Within MS-B86bl, SrMg6AlIn [P4mm] is found to have a density of states within about 0.4 eV of the Fermi level of 0.407 states/eV per atom and an energy of mixing from SrMg6Al2 and SrMg6In2 in the P4/mmm structure of 1.007 meV/atom.
a (1 0 0)-oriented In1 Pt2 U2 surface [#136] (11.1 Å film) was studied in PBEsol, where its mean distance to the nearest neighbour equals 2.740 Å, its distance between the film's outermost nuclei equals 10.01 Å and its shortest distance between two atoms equals 2.503 Å.
a (10$\bar{1}$0)-oriented Nb1 Ta2 surface [#164] (4.0 Å film) was studied in PET-MAD-S 1.6 (machine-learned potential), where its surface energy equals 2.8 J/m².
Y$_\text{La}$ (12-fold site) in Al3 La2 Zn2 [#63] (12.5% Y) was studied in LDA, where its density of states within about 0.4 eV of the Fermi level equals 0.589 states/eV per atom.
Within PBEsol+DMFT, C1 Sn1 Ti2 [#12] is found to have a computed band gap of 0.0 eV.
Co2 Si1 Zn1 [#123] was studied in PBEsol, where its bulk modulus equals 206 GPa.
Within r2SCAN+rVV10, a (0 0 1)-oriented Fe1 Ge1 Hf1 surface [#139] (19.7 Å film) (remark: doubtful: it includes the strain energy of another functional's geometry) is found to have a surface energy of 2.0 J/m².
Within PBEsol, Re$_\text{Nb}$ in A15 Nb$_3$Ge [#223] (1 in 24) is found to have a substitution energy of -0.1 eV.
Within r2SCAN, Au substituting for Cu in Ti4CuGaN2 [P-6m2] (1 in 4) is found to have a substitution energy of -1.1 eV.
Within LAK, Rh$_\text{Co}$ in β-CoAl (1 in 16) (remark: doubtful: it includes the strain energy of another functional's geometry) is found to have a substitution energy of -1.2 eV.
Within vdW-DF, a (1 0 0)-oriented Au3 In4 Sn2 surface [#119] (9.3 Å film) (remark: doubtful: it includes the strain energy of another functional's geometry) is found to have a surface energy of 0.4 J/m².
Within PET-OMAD-S (machine-learned potential), Ru1 Se4 W2 [#2] is found to have a lowest optical phonon at the zone centre (negative if imaginary) of 75.44 cm⁻¹.